DFT results

Zr2TaSi6 (C222); PBEsol; cell volume per atom 15.5 Å^3/atom